Computed values

formula & symmetry & system & theory & remark & result \\
\hline
Ir$_{3}$Au$_{5}$ & P4/mmm & - & PBEsol & - & density of states within about 0.2 eV of the Fermi level 1.253 states/eV per atom \\
Cr$_{6}$InSi & Pm-3 & - & r2SCAN & - & density of states within about 0.2 eV of the Fermi level 0.609 states/eV per atom \\
Ir$_{2}$CuAl & P4/mmm & - & vdW-DF-C09 & - & density of states within about 0.2 eV of the Fermi level 0.926 states/eV per atom; mean Fermi velocity 3.094 10⁵ m/s; shear modulus (Hill average) 113.5 GPa; Young's modulus (Hill average) 297.3 GPa; elastic constant C11 452.0 GPa; elastic constant C12 118.0 GPa \\
LaIrSbO$_{6}$ & P312 & -4.5% isotropic strain within the (0001) plane & PBEsol & - & density of states within about 0.2 eV of the Fermi level 0.582 states/eV per atom; spin polarisation near the Fermi level -80.39 %; largest spin moment on one atom 0.612 μB; energy relative to the unstrained cell 44.30 meV/atom; mean in-plane stress, positive in tension -11.19 GPa \\
NbVBr$_{6}$ & Fm-3m & pressure: 3 GPa & LDA & - & density of states within about 0.2 eV of the Fermi level 0.693 states/eV per atom; spin polarisation near the Fermi level -12.22 %; largest spin moment on one atom 2.097 μB \\
WMn$_{2}$Ni & P4/mmm & - & LDA & - & density of states within about 0.2 eV of the Fermi level 1.087 states/eV per atom; mean Fermi velocity 2.977 10⁵ m/s; spin polarisation near the Fermi level 5.39 %; largest spin moment on one atom 0.392 μB \\
SrYMg$_{4}$Pt$_{2}$ & Amm2 & +1% axial strain in the [100] direction & HSE06 & - & density of states within about 0.2 eV of the Fermi level 0.447 states/eV per atom \\
MgTaAu6 & P4/mmm & +2.4% biaxial strain in the (100) plane & HSE06 & - & density of states within about 0.2 eV of the Fermi level 0.368 states/eV per atom; energy relative to the unstrained cell 0.177 meV/atom; mean in-plane stress, positive in tension 0.888 GPa \\
LuCu$_{5}$ & P6/mmm & in the LuNi$_{5}$ lattice & r2SCAN & - & density of states within about 0.2 eV of the Fermi level 0.472 states/eV per atom \\
AgAlMg3PtY3 & P-6, no. 174 & - & WC & doubtful & density of states within about 0.2 eV of the Fermi level 0.784 states/eV per atom \\
Ti$_{6}$Si$_{2}$BC & C2/m & +1% isotropic strain within the (001) plane & PBEsol & - & density of states within about 0.2 eV of the Fermi level 0.671 states/eV per atom; energy relative to the unstrained cell 2.604 meV/atom; mean in-plane stress, positive in tension 3.035 GPa \\
ErZrBi & P4/nmm & pressure: 3 GPa & PBEsol & doubtful: the cells may be in different spin or electronic states, so their differences needn't come from the stated change & density of states within about 0.2 eV of the Fermi level 3.304 states/eV per atom; spin polarisation near the Fermi level -80.26 %; largest spin moment on one atom 2.423 μB \\
CuCdGe$_{2}$As$_{4}$ & I-4 & +2.4% isotropic strain within the (001) plane & rev-vdW-DF2 & doubtful: the average over energy may be far from the value at the Fermi level itself, and can even change the other way & density of states within about 0.2 eV of the Fermi level 0.477 states/eV per atom \\
TiIrCoPt & F-43m & - & r2SCAN & - & density of states within about 0.2 eV of the Fermi level 0.881 states/eV per atom; mean Fermi velocity 2.776 10⁵ m/s; spin polarisation near the Fermi level -57.47 %; largest spin moment on one atom 1.879 μB \\
MoP2 & Cmc21 & - & r2SCAN+rVV10 & - & density of states within about 0.2 eV of the Fermi level 0.157 states/eV per atom \\
CaRh3Ge2 & P6/mmm & -3% uniaxial strain along [0001], other dimensions held & rSCAN & doubtful: the k-mesh, or the interpolation on it, may be too coarse & density of states within about 0.2 eV of the Fermi level 0.285 states/eV per atom \\
EuGe2-type barium silicide & - & -0.75% isotropic strain within the (11-20) plane & N12-SX & - & density of states within about 0.2 eV of the Fermi level 0.230 states/eV per atom; mean Fermi velocity 6.872 10⁵ m/s \\
Mg$_{2}$Ir$_{3}$Ga & R-3m & - & PBEsol & - & density of states within about 0.2 eV of the Fermi level 0.943 states/eV per atom; shear modulus (Hill average) 57.55 GPa; Young's modulus (Hill average) 155.8 GPa; elastic constant C11 276.9 GPa; elastic constant C12 166.4 GPa; elastic constant C13 109.2 GPa \\
La$_{3}$Cu$_{2}$Cd$_{4}$ & C2/m & - & HSE06 & - & density of states within about 0.2 eV of the Fermi level 0.662 states/eV per atom \\
ZnNbF$_{6}$ & Fm-3m & - & r2SCAN & doubtful: the average over energy may be far from the value at the Fermi level itself, and can even change the other way & density of states within about 0.2 eV of the Fermi level 1.861 states/eV per atom \\
BaBiSeS & R3m & on the lattice of CaBiSeS & LDA & - & density of states within about 0.2 eV of the Fermi level 0.503 states/eV per atom; mean Fermi velocity 4.661 10⁵ m/s \\
InTe2 & C2/m & - & vdW-DF2 & doubtful: this method may have relaxed the cell to another structure than the given one & density of states within about 0.2 eV of the Fermi level 0.328 states/eV per atom \\
ScNi$_{2}$ & Fd-3m & pressure: 10 GPa & r2SCAN & - & density of states within about 0.2 eV of the Fermi level 0.615 states/eV per atom \\
Pd3TeSSe4 & P3m1 & +1.5% biaxial strain in the (0001) plane & LDA & - & density of states within about 0.2 eV of the Fermi level 0.444 states/eV per atom \\